Simulation summary

B2GP-PLYP-D3(BJ)//ωB97X-D3(BJ) gives the gas-phase reaction e + Zr(SH)₂ → SH⁺ + Zr(SH) + 2e (remark: not checked against measurements; a ground state's spin is unsure) a thermochemical threshold energy at 0 K of 14.49 eV.
DD-RSH-CAM predicts that interstitial Ta in B-Nb2O5 (space group C2/c) (remark: a lower state may be missing; spin-orbit coupling matters here, and is left out; less sure for a partly filled d or f shell; an unsure finite-size correction; the guest may have taken a host atom's site; this method missed its lab check) has a transition level above valence band (+5/+3) of 4.09 eV and a transition level below conduction band (+5/+3) of 0.88 eV.
a mean-field microkinetic model on optB88-vdW//rev-vdW-DF2 (worse than guessing on published processes) predicts that thermal ALD of Al3Sc on Al/Sc-terminated Al3Sc(111) from Sc(Me-amd)Cp2, then AlI3, then H2 (doses: 10 Pa for 2 s then 100 Pa for 10 s then 100 Pa for 10 s, with 5 s purges, Me-amd: N,N'-dimethylacetamidinate) (remark: this model missed its lab check; the model has no sink for the precursor's carbon, so any that stays limits growth; saturation is unsure, as dense layers rebuild the surface; no growth of Al3Sc, with solid ScN favoured; that may be false, as this functional puts deposition too far uphill) has a net Al growth per cycle (100 °C) of 0.00 atoms/nm² and a net Sc growth per cycle (100 °C) of 0.00 atoms/nm².
r²SCAN predicts that a Ga atom (bonded to 4 O at 1.81 to 1.89 Å) in amorphous indium gallium zinc oxide with an atomic ratio of In:Ga:Zn = 2:1:1 (pristine, quenched model 6) (remark: such values missed their lab check; a learned potential made the glass) has a quadrupole coupling C_Q of ⁷¹Ga of 20.7 MHz and a field-gradient asymmetry η of 0.73.
r2SCAN+rVV10 gives the band of the O-H stretch of hydrogen-bonded OH bonded to two Al and Hf (2 modes per cell) at the reacting site before the step O-HfCl3* + H2O → O-HfCl2(OH)* + HCl (earlier: HfCl4 binds at O-H and loses Cl as HCl) on surface-hydroxylated α-Al₂O₃(0001) with bridge-bonded OH at an areal density of 15.3 nm⁻² (supercell cross-section 1.4 nm²) (remark: such values missed their lab check in r2SCAN+rVV10) a harmonic wavenumber of the band's lowest mode of 3372 cm-1 and a harmonic wavenumber of the band's highest mode of 3402 cm-1.
transition-state theory on rev-vdW-DF2//r2SCAN+rVV10 (no better than guessing on published processes) gives the initial uptake of Mo(CO)6 after the inhibitor butyltrihydroxysilane (100 Pa; a layer with a one-molecule gap in each cell wherever it stays) on bare W(110) versus amorphous Si3N4 with 4.3 NH2 and 4.3 NH per nm² (precursor at 10 Pa) (remark: this method missed its lab check on sticking probabilities; first steps on ideal surfaces, not a film's selectivity; one patch of a glass that a learned potential made; the limits are for a further step that takes 1 s or no time; the slab has a lower form; this approach missed its lab check on selectivity; uptake on Si3N4 may be too high; uptake on W(110) is rough) a lower limit of log10 of the uptake rate on W(110) over that on Si3N4 (150 °C) of -17.6, a lower limit of log10 of the uptake rate on W(110) over that on Si3N4 (250 °C) of -17.0, a lower limit of log10 of the uptake rate on W(110) over that on Si3N4 (350 °C) of -15.2, a upper limit of log10 of the uptake rate on W(110) over that on Si3N4 (150 °C) of -13.0, a upper limit of log10 of the uptake rate on W(110) over that on Si3N4 (250 °C) of -10.9 and a upper limit of log10 of the uptake rate on W(110) over that on Si3N4 (350 °C) of -9.4.
PBE0-D3(BJ) predicts that the gas-phase reaction WO2I → WO2 + I (remark: not checked against measurements) has a reaction enthalpy at 298 K of 336.7 kJ/mol and a reaction entropy at 298 K and 1 bar of 107 J/(mol K).
CCSD(T)//ωB97X-D3(BJ) gives ion-pair production in the gas phase (e + SbHCl → SbCl⁺ + H⁻ + e) (remark: not checked against measurements) a thermochemical threshold energy at 0 K of 10.14 eV.
transition-state theory on r2SCAN+rVV10 gives the reaction SnCl2(g) + H* → SnHCl2* (insertion in a surface bond) at a surface Si atom on H-covered Si(110) (1.25 nm² cell) (remark: not checked against measurements) a log10 of the rate constant of crossing the barrier in s⁻¹ (from the adsorbed state, 800 °C) of 5.0 and a log10 of the rate constant of crossing the barrier in s⁻¹ (from the adsorbed state, 1000 °C) of 6.2.
HSE06 ΔSCF on r2SCAN geometries predicts that a hydroxyl's O at an O vacancy holding two H (charge +2) in amorphous indium gallium zinc oxide with an atomic ratio of In:Ga:Zn = 10:1:1 (remark: a learned potential made the glass; without the cell's charged background, about 0.2 eV higher per unit of positive charge) has a core-level O 1s binding-energy shift (relative to its element's mean in the defect-free film, mean over 4 sites) of 1.45 eV, a core-level O 1s binding-energy shift (relative to its element's mean in the defect-free film, lowest of 4 sites) of 1.16 eV and a core-level O 1s binding-energy shift (relative to its element's mean in the defect-free film, highest of 4 sites) of 1.72 eV.
r²SCAN gives B19 IrW (after r2SCAN structural relaxation, unit cell with b < a < c) a product ρλ of resistivity and mean free path (constant mean free path, along a) of 6.91 ×10⁻¹⁶ Ω m², a product ρλ of resistivity and mean free path (constant mean free path, along b) of 6.89 ×10⁻¹⁶ Ω m², a product ρλ of resistivity and mean free path (constant mean free path, along c) of 9.31 ×10⁻¹⁶ Ω m² and a product ρλ of resistivity and mean free path (constant mean free path, from the conductivity's mean over directions) of 7.55 ×10⁻¹⁶ Ω m².
r2SCAN-D4//ωB97X-D3(BJ) predicts that ion-pair production in the gas phase (e + BH(CO) → B(CO)⁺ + H⁻ + e) (remark: not checked against measurements) has a thermochemical threshold energy at 0 K of 13.14 eV.